Simulation summary

Calculations on Ag4In4WO4(SeO4)7 (Cm) with r2SCAN yield a net moment of 0.00 μB per atom.
With DD-RSH-CAM, as a correction to r2SCAN+rVV10, we obtain for the (110) surface of Tl2CdGeTe4 (I-42m) (remark: about 1.2 eV more on a face of like energy) an ionisation energy by DD-RSH-CAM of 3.89 eV and an electron affinity by DD-RSH-CAM of 3.62 eV.